| compound | symmetry | functional | mean Ti-site bond distance (CN = 6) [Å] |
|---|---|---|---|
| WTi3S3Se5 | Pm | PBE+D3(BJ) | 2.499 |
| Hf2TiGeO8 | P2/m | DFT-PBEsol | 1.974 |